## Cu (111), bare, reaction Ru(dmbd)(CO)3 → Ru(dmbd)(CO)2* + CO* (Ru(dmbd)(CO)3 = tricarbonyl(2,3-dimethylbutadiene)ruthenium) at a full inhibitor layer of 3-hexyne (bound by hexyne → C6H9* + ½ H2; 2.7 per nm²), less one molecule per cell,, 1.48 nm² cell, gas at 10 Pa
transition-state theory on rev-vdW-DF2//r2SCAN+rVV10 results
remark: not checked against measurements; from a constrained structure, not a true saddle; the inhibitors move aside, over an unknown barrier; the top may be a constrained point on the way into the layer; with estimated vibrations
Arrhenius activation energy referenced to the adsorbed state at 250 °C: 1.30 eV
log10 of the forward rate constant from the adsorbed state (s⁻¹) at 250 °C: -0.4
lg(k_rev/s⁻¹), T = 250 °C: 6.5
log10(forward TOF / s⁻¹) at 250 °C, without the back reaction: -8.8

## Mo (110), bare, reaction Mo(NtBu)2(NMe2)2 → Mo(NtBu)(NMe2)2* + NtBu* (Mo(NtBu)2(NMe2)2 = bis(tert-butylimido)bis(dimethylamido)molybdenum) at a full inhibitor layer of bis(dimethylamino)dimethylsilane (bound by SiMe2(NMe2)2 → SiC6H17N2* + ½ H2; 2.0 per nm²), less one molecule per cell,, 1.54 nm² cell, gas at 10 Pa
transition-state theory on r2SCAN+rVV10 results
remark: not checked against measurements; an unconfirmed saddle; the inhibitors move aside, over an unknown barrier; with estimated vibrations
Arrhenius activation energy referenced to the adsorbed state at 250 °C: 0.18 eV
log10 of the prefactor of the reaction from the adsorbed state in s⁻¹ at 250 °C: 13.1
log10 of the forward rate constant from the adsorbed state (s⁻¹) at 250 °C: 11.4
lg(k_rev/s⁻¹), T = 250 °C: 5.9
log10(forward TOF / s⁻¹) at 250 °C, without the back reaction: 4.1

## W (110), bare, reaction RuCp2 → C10H9Ru* + H* (by C-H scission; RuCp2 = bis(cyclopentadienyl)ruthenium), 1.13 nm² cell, gas at 10 Pa
transition-state theory on r2SCAN+rVV10 results
remark: this method missed its lab check on sticking probabilities; crowded by its periodic images; the adsorbed molecule has a nearly broken bond; with estimated vibrations
Arrhenius activation energy referenced to the adsorbed state at 250 °C: 0.06 eV
log10 of the prefactor of the reaction from the adsorbed state in s⁻¹ at 250 °C: 13.1
log10 of the forward rate constant from the adsorbed state (s⁻¹) at 250 °C: 12.5

## pristine TiN(100), reaction EtOH → OEt* + H* (by O-H scission, with the H going to the surface's N; EtOH = ethanol), 1.16 nm² cell, gas at 10 Pa
transition-state theory on optB88-vdW//r2SCAN+rVV10 results
remark: r2SCAN+rVV10 missed its lab check on sticking probabilities
Arrhenius activation energy referenced to the adsorbed state at 250 °C: 0.25 eV
log10 of the forward rate constant from the adsorbed state (s⁻¹) at 250 °C: 10.2
lg(k_rev/s⁻¹), T = 250 °C: 10.6
log10(forward TOF / s⁻¹) at 250 °C, without the back reaction: 4.5

## H/Si(100)-(2×1) at one H per dimer atom, reaction [C4H9O3P]H* + Hf(NMe2)4 → [C4H9O3P]Hf(NMe2)3* + HNMe2 (Hf(NMe2)4 = tetrakis(dimethylamido)hafnium) at a full inhibitor layer of butylphosphonic acid (bound by BuPO3H2 + H* → PC4H10O3* + H2; 5.1 per nm²), less one molecule per cell,, 1.18 nm² cell, gas at 10 Pa
transition-state theory on optB88-vdW//r2SCAN+rVV10 results
remark: not checked against measurements; with estimated vibrations
Arrhenius activation energy referenced to the adsorbed state at 250 °C: 1.33 eV
log10 of the forward rate constant from the adsorbed state (s⁻¹) at 250 °C: -3.7
lg(k_rev/s⁻¹), T = 250 °C: 6.5
log10 of the reaction probability at 250 °C: -14.5

## amorphous WO3 with 4.1 OH per nm² (a model of tungsten's native oxide), reaction O-H* + Ru(dmbd)(CO)3 → O-Ru(CO)3(dmbd·H)* (Ru(dmbd)(CO)3 = tricarbonyl(2,3-dimethylbutadiene)ruthenium), 1.46 nm² cell, gas at 10 Pa
transition-state theory on optB88-vdW//r2SCAN+rVV10 results
remark: r2SCAN+rVV10 missed its lab check on sticking probabilities; a lower path may exist; one patch of a glass that a learned potential made
Arrhenius activation energy referenced to the adsorbed state at 250 °C: 0.75 eV
log10 of the forward rate constant from the adsorbed state (s⁻¹) at 250 °C: 5.6
lg(k_rev/s⁻¹), T = 250 °C: 6.5
log10(forward TOF / s⁻¹) at 250 °C, without the back reaction: 0.0

## Ru (0001), bare, reaction BuPO3H2 → O2P(OH)Bu* + H* (by O-H scission; BuPO3H2 = butylphosphonic acid), 1.01 nm² cell, gas at 10 Pa
transition-state theory on optB88-vdW//r2SCAN+rVV10 results
remark: r2SCAN+rVV10 missed its lab check on sticking probabilities
Arrhenius activation energy referenced to the adsorbed state at 250 °C: 0.20 eV
log10 of the forward rate constant from the adsorbed state (s⁻¹) at 250 °C: 10.6
lg(k_rev/s⁻¹), T = 250 °C: 1.2
log10 of the reaction probability at 250 °C: 0.0

## amorphous HfO2 with 6.7 OH per nm², reaction O-H* + Hf(NMe2)4 → O-Hf(NMe2)3* + HNMe2 (Hf(NMe2)4 = tetrakis(dimethylamido)hafnium) at a full inhibitor layer of bis(dimethylamino)dimethylsilane (bound by SiMe2(NMe2)2 + H* → SiC4H12N* + C2H7N; 1.7 per nm²), 1.19 nm² cell, gas at 10 Pa
transition-state theory on ωB97M-V//r2SCAN+rVV10 results
remark: not checked against measurements; from a constrained structure, not a true saddle; includes a rearrangement of the surface; one patch of a glass that a learned potential made; the top may be a constrained point on the way into the layer; with estimated vibrations
Arrhenius activation energy referenced to the adsorbed state at 250 °C: 1.00 eV
log10 of the forward rate constant from the adsorbed state (s⁻¹) at 250 °C: -2.1
lg(k_rev/s⁻¹), T = 250 °C: -0.5
log10 of the reaction probability at 250 °C: -12.2

## amorphous SiO2 surface bearing 4.1 OH groups per nm², reaction [C2H3O2]* + MoOCl4 → Cl* + [C2H3O2]MoOCl3 at a full inhibitor layer of acetic acid (bound by AcOH + OH* → C2H3O2* + H2O; 3.4 per nm²), 1.45 nm² cell, gas at 10 Pa
transition-state theory on r2SCAN+rVV10 results
remark: not checked against measurements; an unconfirmed saddle; one patch of a glass that a learned potential made; the slab has a lower form; with estimated vibrations
Arrhenius activation energy referenced to the adsorbed state at 400 °C: 1.81 eV
log10 of the prefactor of the reaction from the adsorbed state in s⁻¹ at 400 °C: 13.2
log10 of the forward rate constant from the adsorbed state (s⁻¹) at 400 °C: -0.3
lg(k_rev/s⁻¹), T = 400 °C: 4.2
log10 of the reaction probability at 400 °C: -10.5

## amorphous Al2O3 surface bearing 7.2 OH groups per nm², reaction [C2H5O]* + Mo(NtBu)2(NMe2)2 → NMe2* + [C2H5O]Mo(NtBu)2(NMe2) (Mo(NtBu)2(NMe2)2 = bis(tert-butylimido)bis(dimethylamido)molybdenum) at a full inhibitor layer of ethanol (bound by EtOH + OH* → C2H5O* + H2O; 5.4 per nm²), less one molecule per cell,, 1.11 nm² cell, gas at 10 Pa
transition-state theory on rev-vdW-DF2//r2SCAN+rVV10 results
remark: not checked against measurements; crowded by its periodic images; from a constrained structure, not a true saddle; one patch of a glass that a learned potential made; the constraint may raise the top; the slab has a lower form; with estimated vibrations
Arrhenius activation energy referenced to the adsorbed state at 250 °C: 1.89 eV
log10 of the forward rate constant from the adsorbed state (s⁻¹) at 250 °C: -10.1

## Si0.5Ge0.5(100)-(2×1), with one Cl on each dimer atom, reaction Cl* + SiH3Me → H* + SiH2MeCl (SiH3Me = methylsilane), 1.22 nm² cell, gas at 10 Pa
transition-state theory on r2SCAN+rVV10 results
remark: this method missed its lab check on sticking probabilities; one random arrangement of the alloy
Arrhenius activation energy referenced to the adsorbed state at 250 °C: 1.21 eV
log10 of the prefactor of the reaction from the adsorbed state in s⁻¹ at 250 °C: 11.0
log10 of the forward rate constant from the adsorbed state (s⁻¹) at 250 °C: -0.6
lg(k_rev/s⁻¹), T = 250 °C: -0.8
log10 of the reaction probability at 250 °C: -14.2

## bare Pt(111), reaction MoCp2H2 → C10H11Mo* + H* (by C-H scission; MoCp2H2 = bis(cyclopentadienyl)dihydridomolybdenum), 1.07 nm² cell, gas at 10 Pa
transition-state theory on rev-vdW-DF2//r2SCAN+rVV10 results
remark: this method missed its lab check on sticking probabilities; its electronic state is in doubt; the adsorbed molecule has a nearly broken bond; with estimated vibrations
Arrhenius activation energy referenced to the adsorbed state at 250 °C: 0.72 eV
log10 of the forward rate constant from the adsorbed state (s⁻¹) at 250 °C: 6.8

## a-Si3N4 with an areal density of 4.3 per nm² for NH2 and 4.3 per nm² for NH, reaction N-H* + Hf(NEtMe)4 → N-Hf(NEtMe)3* + HNEtMe (Hf(NEtMe)4 = tetrakis(ethylmethylamido)hafnium) at a full inhibitor layer of acetylacetone (enol) (bound by Hacac + NH2* → C5H7O2* + NH3; 3.4 per nm²), less one molecule per cell,, 1.16 nm² cell, gas at 10 Pa
transition-state theory on ωB97M-V//r2SCAN+rVV10 results
remark: not checked against measurements; crowded by its periodic images; from a constrained structure, not a true saddle; its edge-sharing tetrahedra may be unusually reactive; one patch of a glass that a learned potential made; the slab has a lower form; with estimated vibrations
Arrhenius activation energy referenced to the adsorbed state at 250 °C: 2.42 eV
log10 of the forward rate constant from the adsorbed state (s⁻¹) at 250 °C: -10.2

## (0001) surface of wurtzite CoO bearing 5.7 bridging OH groups per square nanometre, representing cobalt native oxide, reaction O-H* + MoO2Cl2 → O-MoO2Cl* + HCl, 1.40 nm² cell, gas at 10 Pa
transition-state theory on r2SCAN+rVV10 results
remark: this method missed its lab check on sticking probabilities; a lower path may exist; a structure isn't fully relaxed; includes a rearrangement of the surface; other bonds change too
Arrhenius activation energy referenced to the adsorbed state at 250 °C: 1.39 eV
log10 of the prefactor of the reaction from the adsorbed state in s⁻¹ at 250 °C: 12.1
log10 of the forward rate constant from the adsorbed state (s⁻¹) at 250 °C: -1.3

## amorphous Ta2O5 surface bearing 4.7 OH groups per nm², reaction O-H* + MoO2Cl2 → O-MoO2Cl* + HCl at a full inhibitor layer of bis(dimethylamino)dimethylsilane (bound by SiMe2(NMe2)2 + H* → SiC4H12N* + C2H7N; 3.1 per nm²), 1.27 nm² cell, gas at 10 Pa
transition-state theory on HSE06-D3(BJ)//r2SCAN+rVV10 results
remark: not checked against measurements; an unconfirmed saddle; one patch of a glass that a learned potential made; the slab has a lower form; with estimated vibrations
Arrhenius activation energy referenced to the adsorbed state at 400 °C: 1.36 eV
log10 of the forward rate constant from the adsorbed state (s⁻¹) at 400 °C: 3.1
lg(k_rev/s⁻¹), T = 400 °C: 12.8
log10 of the reaction probability at 400 °C: -8.3

## 4H-SiC(0001) surface with one OH group bonded to each topmost Si, reaction O-H* + MoF6 → O-MoF5* + HF, 0.98 nm² cell, gas at 10 Pa
transition-state theory on r2SCAN+rVV10 results
remark: this method missed its lab check on sticking probabilities; a higher saddle may lie on the way; an electron probably moves on adsorption; on the hexagonally stacked one of this polytype's two terraces
Arrhenius activation energy referenced to the adsorbed state at 250 °C: 0.17 eV
log10 of the prefactor of the reaction from the adsorbed state in s⁻¹ at 250 °C: 9.9
log10 of the forward rate constant from the adsorbed state (s⁻¹) at 250 °C: 8.3

## bare WC(0001), ending in W, reaction aniline → NHPh* + H* (by N-H scission), 0.88 nm² cell, gas at 10 Pa
transition-state theory on optB88-vdW//r2SCAN+rVV10 results
remark: r2SCAN+rVV10 missed its lab check on sticking probabilities
Arrhenius activation energy referenced to the adsorbed state at 250 °C: 0.76 eV
log10 of the forward rate constant from the adsorbed state (s⁻¹) at 250 °C: 6.1
lg(k_rev/s⁻¹), T = 250 °C: 3.6
log10 of the reaction probability at 250 °C: 0.0

## bare C54-TiSi2(001), reaction Hf(NEtMe)4 → C12H31HfN4* + H* (by C-H scission, with further changes of bonds; Hf(NEtMe)4 = tetrakis(ethylmethylamido)hafnium), 1.57 nm² cell, gas at 10 Pa
transition-state theory on rev-vdW-DF2//r2SCAN+rVV10 results
remark: this method missed its lab check on sticking probabilities; includes a rearrangement of the surface; other bonds change too; the slab has a lower form
Arrhenius activation energy referenced to the adsorbed state at 250 °C: 0.92 eV
log10 of the forward rate constant from the adsorbed state (s⁻¹) at 250 °C: 2.8